Within r2SCAN, Ni<sub>3</sub>AsSe [Pmc2<sub>1</sub>, #26] is found to have an E<sub>f</sub> of -0.24 eV atom⁻¹.
TiPu<sub>3</sub>Rb<sub>2</sub>O<sub>12</sub> [R-3, #148] was studied in r2SCAN+U, where its E<sub>f</sub> equals -2.61 eV atom⁻¹.
Within r2SCAN, Cd<sub>2</sub>Ag<sub>2</sub>KF<sub>7</sub> [Imm2, #44] is found to have an E<sub>f</sub> of -2.06 eV atom⁻¹.
Within r2SCAN, UPtCsO<sub>6</sub> [Imma, #74] is found to have an E<sub>f</sub> of -2.02 eV atom⁻¹.
Within r2SCAN, PdPtAg [P3m1] is found to have an E<sub>f</sub> of -0.04 eV atom⁻¹.
Within r2SCAN+rVV10, AcLiOI<sub>2</sub> [P4/nmm, #129] is found to have an E<sub>f</sub> of -2.40 eV atom⁻¹.
IrCu<sub>2</sub>AgCl<sub>8</sub> [P-1, #2] was studied in r2SCAN, where its E<sub>f</sub> equals -0.68 eV atom⁻¹.
Cr<sub>2</sub>BiSbO<sub>8</sub> [Cmmm, #65] was studied in r2SCAN+U, where its E<sub>f</sub> equals -1.77 eV atom⁻¹.
SnPdU [P6<sub>3</sub>/mmc, #194] was studied in r2SCAN, where its E<sub>f</sub> equals -0.55 eV atom⁻¹.
Within r2SCAN, Sn<sub>4</sub>Zn<sub>3</sub>MgBa<sub>2</sub> [P-4m2, #115] is found to have an E<sub>f</sub> of -0.49 eV atom⁻¹.
Within r2SCAN, NiGdGe [Pnma, #62] is found to have an E<sub>f</sub> of -0.76 eV atom⁻¹.
Within r2SCAN, Sr2MgPd3As4 [P-4m2] is found to have an E<sub>f</sub> of -0.88 eV atom⁻¹.
MnPaH<sub>5</sub> [Immm, #71] was studied in r2SCAN, where its E<sub>f</sub> equals -0.27 eV atom⁻¹.
Within r2SCAN+rVV10, NiMnSe4 [P2/m] is found to have an E<sub>f</sub> of -0.48 eV atom⁻¹.
CeH2Cl6 [C2/c] was studied in r2SCAN+rVV10, where its E<sub>f</sub> equals -1.51 eV atom⁻¹.
Within r2SCAN, IrRhSc<sub>2</sub> [Fm-3m, #225] is found to have an E<sub>f</sub> of -1.11 eV atom⁻¹.
CaTl3 [Pm-3m] was studied in r2SCAN, where its E<sub>f</sub> equals -0.28 eV atom⁻¹.
RbCsSe<sub>3</sub> [Cmc2<sub>1</sub>, #36] was studied in r2SCAN+rVV10, where its E<sub>f</sub> equals -0.99 eV atom⁻¹.
VMoRh3 [C2/c] was studied in r2SCAN, where its E<sub>f</sub> equals -0.27 eV atom⁻¹.
Ca<sub>6</sub>N<sub>3</sub>Br<sub>2</sub>F [P-3m1, #164] was studied in r2SCAN, where its E<sub>f</sub> equals -1.84 eV atom⁻¹.
Within r2SCAN, IrCo<sub>14</sub>Fe [Amm2, #38] is found to have an E<sub>f</sub> of 0.01 eV atom⁻¹.
Bi<sub>4</sub>Ba<sub>10</sub>O<sub>3</sub> [I4/mmm, #139] was studied in r2SCAN+rVV10, where its E<sub>f</sub> equals -1.74 eV atom⁻¹.
Within r2SCAN, LaYAlGe [Amm2] is found to have an E<sub>f</sub> of -0.74 eV atom⁻¹.
Ga<sub>2</sub>Cu<sub>2</sub>MgLa [P-3m1, #164] was studied in r2SCAN, where its E<sub>f</sub> equals -0.42 eV atom⁻¹.